Simulation summary

monoclinic InGaAl2S6 (Cm)
functional: PBEsol
remark: doubtful
electron effective mass: 0.18 mₑ

InLiO (P4/mmm)
functional: PBEsol
remark: doubtful: it includes the strain energy of another functional's geometry
enthalpy of formation: -1.15 eV atom⁻¹

trigonal GaAlBP3 (P3m1)
functional: PET-MAD-S 1.6 (machine-learned potential)
bulk elastic modulus: 98 GPa

TiNbN2 (P4/mmm)
functional: RPBE
remark: doubtful
Fermi-surface average of v_F: 7.236 10⁵ m/s